r2SCAN run on monoclinic Na3Li4SrAg2Mg2Te8 (201) (space group C2, no. 5) finished: E_vac − EF = 4.76 eV
r2SCAN run on orthorhombic Nd2Ni2In (061) (space group Cmmm, no. 65), ISPIN = 1 finished: E_vac − EF = 3.20 eV
r2SCAN+rVV10 run on tetragonal La5ON4 (001) (space group I4/m, no. 87) finished: E_vac − EF = 1.87 eV
PBEsol run on FeB-type YPt (space group Pnma), (101) surface finished: E_vac − EF = 2.75 eV